First-principles data

Formula & Space group & System & Functional & Result \\
\hline
BaMgSF2 & P4mm & - & r2SCAN meta-GGA & minimum optical phonon frequency ω_min at the Γ point (imaginary modes negative) 128.3 cm^-1; average lattice thermal conductivity at 300 K 3.052 W m⁻¹ K⁻¹; lattice thermal conductivity perpendicular to the c axis at 300 K 3.470 W m⁻¹ K⁻¹; c-axis component of the lattice thermal conductivity tensor at 300 K 2.216 W m⁻¹ K⁻¹; direction-averaged lattice contribution to the thermal conductivity at 300 K with every element isotopically pure 3.058 W m⁻¹ K⁻¹ \\
LiHSe & Cc & +1.6% uniaxial strain along [001] & HSE06 hybrid DFT & minimum optical phonon frequency ω_min at the Γ point (imaginary modes negative) 78.47 cm^-1 \\
LuScTe2BrCl & Pmm2 & - & SevenNet-l3i5+D3(BJ) (machine-learned potential) & minimum optical phonon frequency ω_min at the Γ point (imaginary modes negative) 37.84 cm^-1 \\
Sr2Ca2Mg2AsP3 & Cm & +1.5% shear strain between [001] and [010] & HSE06 hybrid DFT & minimum optical phonon frequency ω_min at the Γ point (imaginary modes negative) 84.31 cm^-1 \\
ZnCuAgBa & #160 & - & SevenNet-l3i5 (machine-learned potential) & minimum optical phonon frequency ω_min at the Γ point (imaginary modes negative) 52.68 cm^-1 \\
Na2KP & #59 & (001)-plane biaxial strain: +1.5% & DFT-LDA & minimum optical phonon frequency ω_min at the Γ point (imaginary modes negative) 49.65 cm^-1 \\
Al3BN2P2 & #115 & (001)-plane biaxial strain: +2.4% & DFT-LDA & minimum optical phonon frequency ω_min at the Γ point (imaginary modes negative) 177.2 cm^-1 \\
InNaSTe & #9 & - & HSE06 hybrid DFT & minimum optical phonon frequency ω_min at the Γ point (imaginary modes negative) 44.20 cm^-1 \\
RuTa2Ti2 & #139 & with the lattice vectors of Ti2Mo2Ru & r2SCAN meta-GGA & minimum optical phonon frequency ω_min at the Γ point (imaginary modes negative) 108.5 cm^-1 \\
PS2 & #5 & - & rVV10 & minimum optical phonon frequency ω_min at the Γ point (imaginary modes negative) 35.20 cm^-1 \\
Zn5CdMgS7 & #160 & - & r2SCAN meta-GGA & minimum optical phonon frequency ω_min at the Γ point (imaginary modes negative) 30.00 cm^-1 \\
CaCdAsH & P63mc & - & DFT (PBEsol) & minimum optical phonon frequency ω_min at the Γ point (imaginary modes negative) 59.34 cm^-1 \\
InScAg2Br6 & #146 & - & optPBE-vdW & minimum optical phonon frequency ω_min at the Γ point (imaginary modes negative) 31.78 cm^-1 \\
AlZnAuTi & #47 & - & SG4 & minimum optical phonon frequency ω_min at the Γ point (imaginary modes negative) 100.6 cm^-1 \\
MgBa2SeO6 & #225 & - & DFT (PBEsol) & minimum optical phonon frequency ω_min at the Γ point (imaginary modes negative) 134.9 cm^-1; linear birefringence (e-ray index minus o-ray index) 0.000 \\
AsCl2Br & #1 & P = 6 GPa & r²SCAN+D3(BJ) & minimum optical phonon frequency ω_min at the Γ point (imaginary modes negative) 76.00 cm^-1 \\